Computed values

We ran r2SCAN on Al3GaSb4 (P-43m) and found that its isotropic aggregate V_S is 2.707 km/s and its Θ_D (elastic) is 290.5 K.